Simulation summary

[r2SCAN+SOC] NbTe₂IBr (P1̄) (remark: doubtful: it includes the strain energy of another functional's geometry): formation energy = -0.66 eV per atom